Within PBE0, of the electrons alone, at long wavelengths, LuBeF5 (Pnma) is found to have a birefringence of 0.027 and an optical refractive index of 1.434.
Within r2SCAN+U, for one domain at 0 K, Bi2FeGaO6 (Pc) is found to have a magnitude of the longitudinal piezoelectric coefficient d_33 along c of 131.8 pC/N.